Crystal & Space group & Theory & Remark & Longitudinal sound speed [km/s] & Transverse sound speed [km/s] & Mean sound speed [km/s] & Debye temperature [K] & Minimum lattice thermal conductivity [W/(m K)] \\
\hline
CaZn$_{3}$In & Cmme & r2SCAN & metallic, and in good metals electrons carry most of the heat & 4.04 & 2.10 & 2.35 & 256 & 0.61 \\